Relaxed structures from a DFT study of randomly placed Rh atoms on Cu sites in Cu (Fm-3m); 12.0 per 100 lattice sites

They can include metastable forms, forms that only their symmetry keeps from distorting, and reference structures, such as a clean host or a free molecule. Many lattices were held, and may come from another functional. Learned potentials proposed many of the starting structures, and made any amorphous part.

A periodic cell (183 Cu and 25 Rh atoms), relaxed in PBEsol with the lattice free:
208
Lattice="3.6003 -9.0102 8.9791 3.5978 -7.1973 -10.763 12.575 5.3933 -0.0025" pbc="T T T"
Cu 5.375 -7.201 -8.992
Rh 7.198 -5.422 -8.97
Cu 10.771 -5.43 -8.955
Cu 8.962 -3.591 -8.966
Cu 12.602 -3.629 -8.953
Cu 16.176 -3.622 -8.964
Cu 14.372 -1.817 -8.945
Rh 5.397 -9.032 -7.208
Cu 8.995 -9.013 -7.18
Cu 3.562 -7.202 -7.188
Cu 7.216 -7.219 -7.166
Cu 10.787 -7.208 -7.168
Cu 5.374 -5.396 -7.17
Cu 16.145 -5.438 -7.181
Cu 14.375 -3.62 -7.169
Cu 12.613 -1.794 -7.164
Cu 14.369 -0.01 -7.198
Cu 8.991 -5.42 -7.145
Cu 12.598 -5.425 -7.15
Cu 7.208 -3.584 -7.14
Rh 10.791 -3.623 -7.133
Rh 5.408 -10.831 -5.369
Cu 9.007 -10.803 -5.389
Cu 7.248 -9.012 -5.358
Cu 10.783 -9.001 -5.395
Rh 5.377 -7.213 -5.377
Cu 9.002 -7.22 -5.389
Cu 12.575 -7.219 -5.387
Cu 16.165 -7.227 -5.384
Cu 3.571 -5.397 -5.398
Cu 7.209 -5.395 -5.396
Cu 10.789 -5.45 -5.358
Cu 14.378 -5.429 -5.378
Cu 5.38 -3.577 -5.405
Cu 8.986 -3.605 -5.355
Cu 12.615 -3.613 -5.37
Cu 16.114 -3.62 -5.369
Cu 7.169 -1.805 -5.382
Cu 10.82 -1.797 -5.365
Cu 14.375 -1.804 -5.387
Cu 12.577 -0.004 -5.389
Cu 9.014 -12.59 -3.582
Cu 7.223 -10.823 -3.592
Cu 10.783 -10.784 -3.599
Cu 14.345 -10.757 -3.594
Cu 5.375 -9.02 -3.564
Cu 9.021 -8.997 -3.599
Cu 12.561 -8.993 -3.596
Cu 16.164 -8.974 -3.587
Cu 3.552 -7.217 -3.564
Cu 7.225 -7.201 -3.585
Cu 10.786 -7.225 -3.585
Cu 14.36 -7.221 -3.606
Cu 17.987 -7.214 -3.572
Rh 5.374 -5.397 -3.574
Cu 9.006 -5.437 -3.612
Cu 12.57 -5.428 -3.609
Cu 16.164 -5.429 -3.589
Cu 3.572 -3.579 -3.585
Cu 7.196 -3.607 -3.625
Cu 10.814 -3.628 -3.613
Cu 14.358 -3.611 -3.594
Cu 5.349 -1.782 -3.619
Cu 9.02 -1.819 -3.619
Cu 12.596 -1.809 -3.599
Cu 7.161 -0.019 -3.606
Cu 10.839 0.008 -3.594
Cu 14.359 -0.02 -3.581
Cu 12.582 1.801 -3.575
Cu 8.978 -14.401 -1.803
Cu 7.206 -12.569 -1.793
Cu 10.811 -12.585 -1.811
Rh 14.364 -12.618 -1.811
Cu 5.379 -10.822 -1.791
Cu 9.027 -10.79 -1.806
Cu 12.554 -10.764 -1.807
Cu 16.171 -10.791 -1.819
Rh 7.207 -9.01 -1.79
Cu 10.78 -8.994 -1.78
Cu 14.376 -8.968 -1.811
Rh 17.994 -9.004 -1.777
Cu 5.394 -7.218 -1.779
Cu 9.019 -7.185 -1.782
Cu 12.56 -7.235 -1.788
Cu 16.175 -7.202 -1.78
Cu 3.538 -5.421 -1.788
Cu 7.212 -5.441 -1.768
Cu 10.825 -5.445 -1.791
Rh 14.35 -5.421 -1.786
Rh 9.039 -3.656 -1.801
Cu 1.798 -3.61 -1.786
Rh 5.364 -3.597 -1.763
Cu 12.545 -3.604 -1.794
Cu 16.171 -3.624 -1.8
Cu 3.558 -1.797 -1.772
Rh 7.171 -1.804 -1.773
Cu 10.851 -1.799 -1.812
Cu 14.328 -1.838 -1.804
Cu 5.331 -0.011 -1.785
Rh 9.025 0.039 -1.818
Cu 12.593 -0.008 -1.787
Cu 10.838 1.804 -1.807
Cu 12.625 3.585 -1.792
Cu 7.195 -14.414 0.024
Rh 8.997 -12.569 0.013
Cu 7.173 -10.791 0.018
Cu 10.809 -10.778 0.011
Rh 14.378 -10.781 0.009
Cu 5.391 -9.019 0.019
Cu 9.008 -9.003 0.025
Cu 12.573 -8.991 0.016
Cu 16.181 -8.989 0.014
Rh 3.578 -7.212 0.012
Cu 7.201 -7.197 0.026
Cu 10.786 -7.212 0.02
Cu 14.372 -7.222 0.016
Cu 17.978 -7.19 0.02
Cu 5.397 -5.415 0.029
Cu 9.01 -5.434 0.041
Cu 12.555 -5.415 0.033
Cu 16.176 -5.397 0.012
Cu 3.573 -3.613 0.021
Cu 10.816 -3.63 0.042
Cu 14.334 -3.617 0.024
Cu 1.794 -1.82 0.02
Rh 9.02 -1.804 0.041
Cu 12.571 -1.811 0.016
Cu 0.033 -0.007 -0.005
Cu 3.575 -0.025 0.005
Cu 7.168 0.021 0.029
Cu 10.822 0.013 0.025
Cu 14.346 -0.018 -0.003
Cu 5.371 1.773 -0.019
Cu 8.986 1.775 0.025
Cu 12.604 1.773 0.008
Rh 10.796 3.579 -0.006
Cu 7.199 -3.641 0.058
Cu 5.372 -1.778 0.055
Cu 7.19 -12.592 1.795
Cu 5.392 -10.783 1.783
Cu 8.997 -10.784 1.814
Cu 12.571 -10.804 1.812
Cu 7.197 -9.003 1.786
Cu 10.775 -9 1.794
Cu 14.404 -8.977 1.813
Cu 5.411 -7.212 1.806
Cu 8.983 -7.213 1.806
Cu 12.589 -7.187 1.786
Cu 16.165 -7.194 1.768
Cu 3.599 -5.402 1.808
Cu 7.191 -5.416 1.806
Cu 10.782 -5.416 1.821
Cu 14.374 -5.406 1.785
Cu 1.798 -3.651 1.766
Cu 5.398 -3.606 1.793
Cu 8.994 -3.629 1.833
Cu 12.575 -3.609 1.816
Cu 16.165 -3.617 1.809
Cu 3.601 -1.815 1.79
Cu 7.187 -1.806 1.816
Cu 10.808 -1.8 1.828
Cu 14.353 -1.81 1.81
Cu 5.411 -0.028 1.817
Cu 8.988 0.012 1.834
Cu 12.58 -0.019 1.804
Cu 10.788 1.774 1.816
Cu 7.2 -10.786 3.571
Cu 5.408 -9.006 3.566
Cu 8.972 -9.021 3.575
Rh 12.604 -8.995 3.588
Cu 3.614 -7.188 3.569
Cu 7.176 -7.218 3.57
Cu 10.775 -7.213 3.563
Cu 14.42 -7.185 3.582
Rh 17.959 -7.2 3.58
Cu 5.407 -5.406 3.576
Cu 8.951 -5.401 3.568
Cu 12.603 -5.415 3.565
Cu 16.157 -5.397 3.567
Cu 3.634 -3.628 3.568
Cu 7.176 -3.599 3.58
Cu 10.767 -3.591 3.576
Cu 14.38 -3.601 3.567
Cu 8.976 -1.801 3.581
Cu 12.585 -1.791 3.591
Cu 10.774 -0.013 3.596
Cu 14.381 -0.029 3.572
Cu 5.406 -10.818 5.4
Cu 7.133 -9.043 5.386
Cu 5.43 -7.187 5.378
Rh 8.934 -7.238 5.381
Cu 12.618 -7.189 5.361
Cu 3.65 -5.412 5.375
Cu 7.165 -5.383 5.379
Rh 10.762 -5.41 5.368
Cu 14.401 -5.428 5.393
Cu 8.952 -3.578 5.364
Rh 12.608 -3.575 5.379
Rh 16.2 -3.601 5.383
Cu 10.754 -1.785 5.374
Cu 14.414 -1.748 5.386
Cu 5.416 -9.01 7.207
Cu 3.642 -7.177 7.18
Cu 7.163 -7.211 7.2
Cu 10.764 -7.245 7.176
Cu 8.94 -5.382 7.179
Cu 12.593 -5.44 7.168
Cu 14.392 -3.6 7.177

A periodic cell (183 Cu and 25 Rh atoms), relaxed in PBEsol with the lattice free:
208
Lattice="3.5976 -7.1988 -10.7975 -10.7757 3.5907 -7.1868 7.195 10.7963 -3.5981" pbc="T T T"
Cu -1.795 3.595 -19.791
Cu 0.022 5.367 -19.773
Cu -5.364 -1.776 -17.989
Cu -3.567 -0.011 -17.984
Cu -1.818 1.797 -18.014
Cu -3.576 3.595 -17.991
Cu -0.011 3.601 -18.01
Cu -1.791 5.38 -17.98
Cu 1.789 5.39 -18.001
Cu 5.383 5.398 -17.977
Cu 0.03 7.191 -17.965
Cu -5.375 -3.603 -16.155
Cu -7.149 -1.771 -16.164
Cu -3.593 -1.79 -16.171
Cu -5.356 -0.005 -16.182
Cu -1.822 -0.024 -16.192
Cu -3.57 1.787 -16.188
Rh -0.032 1.792 -16.204
Cu 3.648 1.819 -16.202
Cu -1.836 3.617 -16.198
Cu 1.803 3.605 -16.224
Cu 5.412 3.595 -16.179
Cu -3.581 5.4 -16.18
Cu -0.001 5.403 -16.206
Rh 3.595 5.396 -16.183
Cu -1.78 7.184 -16.2
Cu 1.782 7.205 -16.189
Cu 0.013 8.991 -16.197
Cu -3.608 -3.593 -14.401
Cu 0.002 -3.611 -14.389
Cu -5.385 -1.802 -14.38
Cu -1.827 -1.815 -14.398
Cu 1.808 -1.822 -14.4
Cu -7.156 0.008 -14.395
Cu -3.597 -0.022 -14.381
Cu -0.052 -0.036 -14.38
Cu 3.663 -0.012 -14.401
Cu -5.335 1.773 -14.39
Cu -1.856 1.779 -14.368
Rh 1.814 1.789 -14.377
Cu 5.415 1.789 -14.399
Cu -3.59 3.601 -14.382
Rh -0.039 3.622 -14.368
Cu 3.625 3.582 -14.375
Cu 7.176 3.608 -14.41
Cu -5.332 5.428 -14.377
Cu -1.829 5.427 -14.389
Cu 1.79 5.39 -14.381
Cu 5.415 5.4 -14.372
Cu -3.572 7.214 -14.383
Cu -0.014 7.181 -14.412
Cu 3.602 7.213 -14.395
Cu -1.753 8.962 -14.395
Cu 1.786 9 -14.42
Cu -0.013 -5.379 -12.59
Cu -1.802 -3.599 -12.585
Cu 1.805 -3.626 -12.589
Cu -3.603 -1.825 -12.599
Rh -0.01 -1.82 -12.586
Rh 3.635 -1.817 -12.585
Cu 7.194 -1.8 -12.595
Cu -8.923 -0.002 -12.599
Cu -5.39 -0.022 -12.602
Cu -1.844 -0.016 -12.59
Cu 1.825 -0.018 -12.597
Cu 5.429 0.003 -12.58
Cu -7.153 1.777 -12.583
Cu -3.605 1.786 -12.58
Cu -0.052 1.758 -12.58
Cu 3.67 1.778 -12.599
Cu 7.186 1.788 -12.597
Cu -5.345 3.598 -12.576
Cu -1.838 3.603 -12.584
Cu 1.817 3.62 -12.574
Cu 5.421 3.574 -12.611
Rh 8.986 3.605 -12.581
Cu -3.589 5.416 -12.58
Cu -0.035 5.413 -12.563
Cu 3.615 5.385 -12.621
Cu 7.2 5.404 -12.613
Cu -5.359 7.212 -12.58
Cu -1.798 7.199 -12.586
Rh 1.789 7.207 -12.598
Cu 5.376 7.227 -12.612
Cu -3.554 8.965 -12.561
Cu -0.023 9.009 -12.595
Cu -1.761 10.783 -12.569
Cu 1.784 -5.367 -10.811
Cu -0.001 -3.608 -10.766
Cu 3.621 -3.614 -10.775
Cu -1.825 -1.807 -10.786
Cu 1.818 -1.809 -10.766
Cu 5.444 -1.81 -10.776
Cu -7.191 -0.011 -10.803
Cu -3.618 -0.036 -10.822
Cu -0.026 -0.04 -10.797
Cu 3.646 -0.009 -10.762
Cu -8.937 1.808 -10.787
Cu -5.407 1.772 -10.816
Cu -1.818 1.782 -10.824
Rh 1.814 1.767 -10.813
Cu 5.417 1.798 -10.793
Cu -7.137 3.577 -10.803
Cu -3.606 3.609 -10.81
Cu -0.023 3.608 -10.843
Cu 3.61 3.563 -10.808
Cu 7.19 3.577 -10.767
Cu -5.372 5.41 -10.793
Cu -1.823 5.408 -10.796
Cu 1.833 5.369 -10.808
Rh 5.387 5.374 -10.801
Cu 9.025 5.407 -10.782
Cu -3.589 7.2 -10.778
Cu -0.038 7.233 -10.808
Cu 3.614 7.23 -10.803
Rh 7.219 7.222 -10.802
Cu -1.799 9.001 -10.77
Cu 1.792 9.028 -10.792
Cu -3.566 10.789 -10.756
Cu 0 10.793 -10.783
Cu -1.769 12.56 -10.775
Cu -5.371 8.978 -10.746
Cu 1.829 -3.597 -9.005
Cu -3.597 -1.776 -9.007
Cu 0.003 -1.791 -9.015
Cu 3.636 -1.821 -9.014
Cu -5.428 -0.043 -9.008
Cu -1.797 -0.033 -9
Cu 1.821 -0.035 -8.988
Cu 5.448 0.002 -9.009
Cu -7.163 1.765 -9.009
Rh -3.628 1.765 -9.011
Rh 0.008 1.777 -9.004
Cu 3.642 1.803 -8.994
Cu -8.936 3.578 -9.009
Cu -5.384 3.609 -9.017
Cu -1.843 3.59 -9.024
Cu 1.86 3.591 -8.996
Cu 5.399 3.579 -8.979
Cu -7.139 5.415 -8.989
Cu -3.602 5.391 -9.004
Rh -0.003 5.399 -9.005
Cu 3.61 5.37 -8.984
Cu 7.219 5.37 -8.989
Cu -5.376 7.192 -8.983
Cu -1.82 7.211 -8.989
Rh 1.816 7.219 -8.999
Cu 5.358 7.205 -9.002
Cu -3.593 8.998 -8.981
Cu -0.013 9.015 -8.988
Cu 3.609 9.047 -8.994
Cu -1.788 10.789 -8.984
Cu 1.78 10.77 -8.981
Cu 0.012 12.573 -8.963
Cu -1.808 -1.772 -7.196
Cu 1.84 -1.791 -7.208
Cu -3.61 -0.037 -7.202
Cu 0.022 -0.031 -7.189
Rh 3.655 0.003 -7.195
Cu -5.412 1.76 -7.187
Cu -1.807 1.774 -7.184
Cu 1.826 1.79 -7.163
Rh -10.755 3.608 -7.193
Rh -7.168 3.596 -7.186
Cu -3.615 3.611 -7.194
Rh -0.005 3.601 -7.181
Cu 3.616 3.578 -7.18
Cu -5.369 5.407 -7.186
Cu -1.838 5.385 -7.209
Cu 1.836 5.384 -7.165
Cu 5.385 5.355 -7.217
Cu -3.615 7.176 -7.222
Cu 0.012 7.22 -7.172
Cu 3.577 7.179 -7.191
Rh 7.233 7.182 -7.209
Cu -1.791 9.01 -7.224
Cu 1.815 9.012 -7.173
Rh 5.389 9.025 -7.185
Cu 0.006 10.782 -7.203
Cu 3.575 10.815 -7.155
Cu 0.029 -1.771 -5.405
Cu -1.774 0.011 -5.41
Cu 1.813 -0.016 -5.396
Rh -3.607 1.78 -5.379
Cu -0.011 1.767 -5.379
Cu 3.65 1.819 -5.391
Cu -5.392 3.604 -5.371
Cu -1.798 3.611 -5.382
Cu 1.827 3.601 -5.397
Cu -3.617 5.37 -5.384
Cu 0.038 5.394 -5.369
Cu 3.607 5.38 -5.388
Rh -1.787 7.165 -5.407
Cu 1.818 7.194 -5.396
Rh 5.385 7.17 -5.37
Cu 3.572 9.004 -5.373
Cu 7.236 9 -5.379
Cu 5.37 10.83 -5.383
Cu 0.015 -0.001 -3.577
Cu -1.783 1.794 -3.575
Rh 1.83 1.802 -3.601
Cu -0.002 3.592 -3.615
Cu 3.642 3.621 -3.599
Cu 1.836 5.378 -3.615
Cu 3.574 7.186 -3.571
Cu 5.376 8.989 -3.592
Cu 0.003 1.828 -1.799
Cu 1.844 3.6 -1.787

A periodic cell (183 Cu and 25 Rh atoms), relaxed in PBEsol with the lattice free:
208
Lattice="0.0025 7.1978 10.7883 0.0026 -10.7943 7.1907 14.3797 -0.0008 0.0039" pbc="T T T"
Cu 3.617 -0.009 0.012
Cu 3.618 -1.792 1.794
Rh 7.163 -1.769 1.799
Rh 10.789 -1.759 1.785
Cu 14.374 -1.75 1.776
Cu 1.803 -0.003 1.795
Cu 5.367 0.035 1.8
Cu 12.597 0.039 1.8
Cu 8.99 0.051 1.792
Cu 5.401 -5.385 3.599
Rh 0.013 -3.577 3.567
Cu 3.601 -3.583 3.592
Cu 7.175 -3.606 3.626
Cu 10.781 -3.599 3.619
Cu 1.844 -1.763 3.57
Cu 5.374 -1.788 3.608
Cu 8.988 -1.768 3.631
Cu 12.562 -1.762 3.589
Cu 0.003 0.017 3.586
Cu 3.611 -0.001 3.596
Cu 7.189 0.027 3.608
Cu 10.78 0.034 3.62
Cu 1.804 1.775 3.622
Cu 5.413 1.778 3.61
Cu 8.99 1.796 3.604
Cu 12.569 1.799 3.61
Cu 1.822 -7.226 5.391
Cu 5.423 -7.211 5.418
Cu 8.985 -7.217 5.379
Cu 12.541 -7.236 5.383
Rh 0.001 -5.421 5.403
Cu 3.605 -5.39 5.388
Cu 7.195 -5.423 5.37
Cu 10.764 -5.413 5.411
Cu 1.852 -3.59 5.402
Cu 5.376 -3.588 5.373
Cu 8.998 -3.596 5.369
Cu 12.538 -3.582 5.429
Rh 0.011 -1.779 5.4
Cu 3.598 -1.785 5.393
Cu 7.188 -1.77 5.36
Cu 10.784 -1.795 5.379
Cu 1.814 0.011 5.39
Cu 5.405 -0.002 5.394
Cu 8.973 0.02 5.388
Cu 12.579 0.023 5.386
Cu 3.636 1.771 5.371
Cu 7.197 1.788 5.412
Cu 10.775 1.827 5.395
Cu 14.36 1.789 5.389
Cu 1.784 3.584 5.386
Cu 5.431 3.588 5.395
Cu 8.982 3.59 5.412
Cu 12.565 3.6 5.398
Cu 14.371 -10.783 7.203
Cu 1.818 -9.031 7.185
Cu 5.396 -9.014 7.179
Cu 8.993 -9.004 7.18
Cu 12.573 -9.005 7.195
Rh 0.008 -7.217 7.212
Cu 3.604 -7.211 7.159
Cu 7.215 -7.238 7.162
Cu 10.78 -7.23 7.186
Cu 1.849 -5.368 7.194
Cu 5.369 -5.409 7.152
Cu 8.998 -5.431 7.155
Cu 12.561 -5.401 7.196
Cu 0.01 -3.599 7.216
Cu 3.622 -3.588 7.171
Rh 7.191 -3.597 7.16
Cu 10.758 -3.583 7.175
Cu 1.81 -1.78 7.195
Cu 5.41 -1.774 7.165
Cu 8.978 -1.792 7.176
Cu 12.577 -1.809 7.215
Cu 3.625 0.006 7.184
Cu 7.204 -0.001 7.186
Rh 10.773 0.014 7.192
Cu 14.347 0 7.211
Rh 1.803 1.799 7.196
Cu 5.43 1.776 7.192
Cu 8.967 1.828 7.203
Cu 12.573 1.838 7.184
Rh 3.633 3.595 7.191
Cu 7.185 3.597 7.205
Cu 10.771 3.605 7.208
Cu 14.354 3.63 7.179
Cu 0.002 -9.031 9.032
Cu 3.575 -9.029 8.999
Cu 7.209 -9.021 8.983
Cu 10.786 -9.005 8.993
Cu 8.997 -7.253 8.993
Rh 1.809 -7.204 9.005
Rh 5.39 -7.224 9.001
Cu 12.572 -7.223 9.015
Cu 3.621 -5.357 8.98
Rh 7.2 -5.416 8.994
Rh 10.777 -5.403 8.997
Cu 14.346 -5.373 9.008
Cu 1.796 -3.587 8.971
Cu 5.397 -3.598 9.007
Cu 8.996 -3.583 8.992
Cu 12.586 -3.602 8.972
Cu 0.018 -1.8 8.969
Rh 3.626 -1.794 8.998
Cu 7.169 -1.778 8.988
Cu 10.776 -1.814 8.984
Cu 1.806 -0.005 9.023
Cu 5.425 0.021 8.99
Cu 8.961 0.026 8.989
Cu 12.57 0.018 8.995
Cu 3.635 1.788 9.025
Cu 7.19 1.805 8.983
Cu 10.776 1.829 9
Rh 14.363 1.831 9.02
Cu 1.807 3.649 9.019
Cu 5.414 3.6 9.002
Cu 8.977 3.6 9.002
Cu 12.559 3.621 9.005
Cu 3.629 5.403 8.996
Cu 7.185 5.395 8.995
Cu 10.778 5.389 9.006
Cu 14.362 5.384 8.993
Cu 8.977 5.424 10.744
Cu 3.632 -7.22 10.84
Cu 7.216 -7.235 10.831
Cu 10.78 -7.22 10.805
Cu 14.345 -7.215 10.822
Rh 1.81 -5.381 10.809
Cu 5.389 -5.394 10.829
Cu 8.974 -5.416 10.821
Cu 12.588 -5.4 10.807
Cu 0.005 -3.604 10.789
Cu 3.626 -3.597 10.816
Cu 7.174 -3.615 10.814
Cu 10.776 -3.621 10.827
Cu 1.789 -1.831 10.789
Cu 5.444 -1.799 10.811
Rh 8.962 -1.789 10.8
Rh 12.577 -1.807 10.789
Cu 3.644 0.013 10.791
Cu 7.176 0.031 10.789
Cu 10.765 0.033 10.779
Cu 14.371 -0.007 10.768
Cu 1.837 1.835 10.786
Cu 5.406 1.812 10.793
Cu 8.97 1.794 10.781
Cu 12.55 1.806 10.815
Cu 0.003 3.641 10.814
Cu 3.616 3.616 10.786
Cu 7.177 3.584 10.773
Cu 10.785 3.593 10.764
Cu 1.811 5.397 10.819
Cu 5.392 5.406 10.775
Cu 12.592 5.421 10.773
Cu 0.013 1.798 12.518
Cu 3.628 -5.377 12.602
Cu 7.194 -5.416 12.597
Cu 10.772 -5.433 12.578
Cu 14.364 -5.396 12.597
Cu 1.803 -3.576 12.622
Cu 5.425 -3.602 12.603
Cu 8.956 -3.625 12.593
Cu 12.586 -3.619 12.591
Cu 3.637 -1.836 12.56
Cu 7.178 -1.798 12.619
Cu 10.769 -1.778 12.606
Cu 14.381 -1.824 12.596
Rh 1.809 -0.013 12.556
Cu 5.422 -0.003 12.571
Cu 8.962 0.022 12.601
Cu 12.583 -0.005 12.583
Cu 3.627 1.827 12.567
Cu 7.16 1.782 12.6
Cu 10.773 1.766 12.573
Cu 1.824 3.615 12.576
Cu 5.38 3.596 12.591
Rh 8.986 3.583 12.589
Cu 12.585 3.608 12.553
Cu 1.784 -5.398 14.347
Cu 5.438 -5.376 14.386
Cu 8.963 -5.427 14.395
Cu 12.58 -5.417 14.387
Cu 3.631 -3.603 14.368
Cu 7.21 -3.606 14.393
Rh 10.773 -3.609 14.386
Cu 14.348 -3.61 14.376
Cu 1.8 -1.821 14.381
Cu 5.424 -1.823 14.388
Cu 8.961 -1.788 14.377
Cu 12.583 -1.792 14.372
Cu 0.006 -0.041 14.368
Rh 3.64 -0.011 14.383
Cu 7.18 -0.002 14.393
Cu 10.754 -0.024 14.383
Cu 1.828 1.813 14.367
Cu 8.985 1.78 14.396
Rh 12.569 1.786 14.364
Rh 1.805 -3.628 16.173
Cu 5.406 -3.603 16.175
Cu 8.967 -3.594 16.184
Cu 12.598 -3.598 16.182
Cu 3.631 -1.819 16.188
Cu 7.193 -1.807 16.171
Cu 10.777 -1.798 16.186
Cu 14.367 -1.812 16.169
Cu 7.183 -3.576 17.957
Cu 10.793 -3.573 17.951
